Computed values

CdZn5SSe5 in Cm, neutral Se vacancy (site 2 of 5), 36-atom cell / HSE06 / mean outward NN displacement Δr around the defect -0.141 Å / greatest distance moved by any host atom 0.884 Å
Li2TlI3 in P-4m2, neutral I interstitial, supercell of 48 atoms / r2SCAN / greatest distance moved by any host atom 1.601 Å
CsLiTiF6 in P312 / HSE06 / E_f -3.42 eV per atom
BaSrIn in F-43m / PBEsol / minimum optical phonon frequency ω_min at the Γ point (imaginary modes negative) 89.11 cm-1
Mg3InAlO6 in R3m, N substituting for O (site 3 of 6), 1 in 18 / HSE06 / theoretical largest Eg near the Fermi energy 3.135 eV / theoretical occupied-unoccupied gap 3.135 eV / net magnetic moment of the simulation cell (spin only) 1 μB / largest local magnetic moment (spin contribution) 0.560 μB
LaAg5Zn7 in C2 / PBEsol / E_f -0.11 eV per atom
Li2ZnSnS4 in Pc, Pb substituting for Li (site 1 of 2), 1/8 substitution / r2SCAN / net magnetic moment of the simulation cell (spin only) 1 μB / largest local magnetic moment (spin contribution) 0.181 μB
Ta3W3Mo in R3m, (11-20) facet, 11.3 Å thick film / PBEsol / surface energy γ 3.13 J m-2
Ti4CO5 in P-1 / r2SCAN / a 2.986 Å / b-axis lattice constant 5.948 Å / length of lattice vector c 6.498 Å
AgSbSe in Pnma / HISS+SOC / theoretical smallest direct gap 0.743 eV / hole conductivity effective mass (directional harmonic mean) 0.162 m₀
MnIr2Co in P4/mmm, Fe substituting for Mn, 1/8 substitution / r2SCAN (remark: doubtful: the cells may be in different spin or electronic states, so their differences needn't come from the stated change) / substitution energy 1.16 eV
Ti3V2C5, (010) film, about 8 Å thick, with Ta for the outermost Ti / HSE06 / theoretical energy band gap 0.00 eV
TiRuGe in Pnma, neutral Ge antisite on the Ti site, supercell of 24 atoms / r2SCAN / N(E) within ~0.4 eV of EF 0.419 states/eV per atom
hafnium pyrovanadate in Pa-3, In substituting for Hf, 1/4 substitution / r2SCAN / theoretical largest Eg near the Fermi energy 3.035 eV / theoretical occupied-unoccupied gap 0.000 eV
Ru2CoCu in P-6m2, neutral Ru antisite on the Cu site, supercell of 36 atoms / SOGGA / N(E) within ~0.4 eV of EF 1.096 states/eV per atom / spin polarisation of the electronic states near the Fermi level 11.79 % / largest local magnetic moment (spin contribution) 1.286 μB
K2NiF4-type potassium tetrafluorozincate / r2SCAN / E_f -2.87 eV per atom
Zn4In4PO9 in R3m, middle dopant–dopant configuration / r2SCAN (remark: doubtful: the reference from which the result counts may be unsound) / pair interaction energy E_int (negative values indicate attraction) 2.245 eV
Al3B2As5 in Imm2, (100) facet, 3.7 Å thick film / PBEsol / surface energy γ 0.66 J m-2
NbW in P4/nmm / HSE06 / N(E) within ~0.4 eV of EF 0.597 states/eV per atom
CrAlSe3 in P2_1/m, nanosheet, 1-layer / LDA / ionization potential (IP) 5.81 eV
Zn3CdGe4N8 in P1 / vdW-DF-C09 / average electron effective mass 0.17 m₀
CsLi2H3O3 in P2_1/m, P substituting for O (site 2 of 3), 16.7% P doping / DD-RSH-CAM (remark: doubtful) / theoretical largest Eg near the Fermi energy 3.481 eV
Ti6BP2 in P-62m, neutral P-site vacancy, relative to the pure elements, supercell of 27 atoms / r2SCAN / defect formation energy 5.21 eV
Hf4VC5 in R-3m, neutral C vacancy (site 1 of 3), 30-atom cell / r2SCAN / N(E) within ~0.4 eV of EF 0.218 states/eV per atom